{"compound": "Ti2HfCN2", "space_group": "I4/mmm", "system": "neutral Ti-on-Hf antisite, 30-atom cell", "method": "DFT-PBE", "density of states N(E) averaged over approximately EF ± 0.4 eV [states/eV per atom]": 0.344}